β-Si3N4(0001) with 6.0 NH2 and 6.0 NH per nm², reaction Hf-N-H* + TiCl4 → Hf-N-TiCl3* + HCl (next cycle's ligand exchange; following N-H* + HfCl4 → N-HfCl3* + HCl and then N-HfCl3* + NH3 → N-HfCl2(NH2)* + HCl and then N-HfCl2(NH2)* + NH3 → N-HfCl(NH2)2* + HCl and then N-HfCl(NH2)2* + NH3 → N-Hf(NH2)3* + HCl; the grafted Hf is bonded to one N and two NH2 of the surface), 1.50 nm² cell by rev-vdW-DF2//r²SCAN+rVV10 (remark: not checked against measurements) -> adsorption energy before reaction (negative if bound) -1.84 eV, reaction energy after desorption of the gaseous product, relative to the separated reactants -0.71 eV, E_rxn at the most stable site found (separated products vs. separated reactants) -0.78 eV, energy of the adsorbed products relative to the separated reactants, before desorption -1.83 eV, ΔE_des of the gaseous product 1.12 eV
dimerized Ge(100)-(2×1) with one OH at the same end of every dimer in the row and one H at the opposite end, etch step (*Ge)2(*GeH)Ge(OH) + HBr(g) → (*Ge)2GeBr(OH) + *GeH2 (HBr breaking the Ge-Ge dimer bond), Ge centre, initial d(Ge–O) = 1.80 Å, d(Ge–Ge) = 2.44, 2.45, 2.51 Å, breaking the bond initially 2.51 Å long, 1.28 nm² cell by HSE06-D3(BJ)//r²SCAN+rVV10 with a ωB97M-V cluster correction (remark: not checked against measurements; a proton is already shared or passed in the adsorbed state) -> reactant adsorption energy (negative if bound) -0.90 eV
a-Al2O3 surface, no adsorbates, ligand transfer O* + Hacnac → O-H* + acnac* (acnac = 4-iminopent-2-en-2-olate), which hands acnac to a top Al atom (originally bonded to 3 O), in-plane supercell area: 1.11 nm2 by r²SCAN+rVV10 (remark: not checked against measurements; one patch of a glass that a learned potential made) -> adsorption energy before reaction (negative if bound) -2.16 eV, reaction energy relative to the separated reactants -2.48 eV, energy change of reaction from isolated reactants to product, with the surface in its lowest-energy structure found -2.80 eV
(110) surface of silicon with every outermost atom terminated by a single hydrogen atom, etch step (*Si)(*SiH)2Si• + CH3F(g) → (*Si)(*SiH)2SiF + CH3(g) (the dangling bond taking F from CH3F), lateral cell size: 1.25 nm² by r²SCAN+rVV10 (remark: not checked against measurements) -> reactant adsorption energy (negative if bound) -0.17 eV, relative energy of the separated products (separated reactants = 0) -1.03 eV, reaction energy before product desorption (relative to isolated reactants) -1.14 eV, E_des of the gaseous product 0.11 eV
α-cristobalite SiO2(101) with 4.9 NH2 per nm², etch step (*O)3SiF + HCl(g) → (*O)2SiClF + *OH (HCl breaking the Si-O back bond), 1.63 nm² cell by r²SCAN+rVV10 (remark: not checked against measurements; a proton is already shared or passed in the adsorbed state; the surface is metastable, as it has a lower form) -> reactant adsorption energy (negative if bound) -0.72 eV
adsorbate-free AlN(10-10), reaction GeH4(g) → GeH3* + H* (dissociative adsorption; GeH3 goes to the N atom and H to the Al atom) at two bonded surface atoms (bare Al and bare N), 1.23 nm² simulation cell by rev-vdW-DF2//r²SCAN+rVV10 (remark: not checked against measurements) -> adsorption energy before reaction (negative if bound) -0.49 eV, reaction energy from separated reactants to product -1.88 eV, reaction energy for the lowest-energy site found, from separated reactants to product -2.16 eV
F-terminated Si0.5Ge0.5(100)-(2×1) with one F per dimer atom, etch step (*Ge)(*Si)GeF2 + HF(g) → (*Si)GeF3 + *GeH (HF breaking the Ge-Ge back bond; once the site has reacted with 1 F2), reacting Ge with initial Ge–F 1.72, 1.78 Å, Ge–Si 2.40 Å and Ge–Ge 2.43 Å, 2.43 Å bond cleaved, 1.22 nm² supercell by rev-vdW-DF2//r²SCAN+rVV10 (remark: not checked against measurements; one random arrangement of the alloy) -> reactant adsorption energy (negative if bound) -0.48 eV, product energy relative to the separated reactants 0.14 eV
otherwise clean α phase of the c(4×4) reconstruction of GaAs(001), reaction H2(g) + Cl* → H* + HCl(g) (exchange with a surface group; the molecule's H atom bonds to the surface group's Cl atom, and the rest of the molecule stays on the surface) at a surface Ga atom, H-capped neighbouring As, middle dimer of the block, lateral cell 1.28 nm² by HSE06-D3(BJ)//r²SCAN+rVV10 (remark: not checked against measurements) -> adsorption energy before reaction (negative if bound) -0.11 eV, reaction energy after desorption of the gaseous product, relative to the separated reactants 1.03 eV, energy of the adsorbed products relative to the separated reactants, before desorption 0.82 eV, ΔE_des of the gaseous product 0.21 eV